compound	symmetry	system	theory	work function [eV]
MoAlSi	P3₂12, trigonal	(0001) slab, 11.0 Å thin film	PBEsol	4.16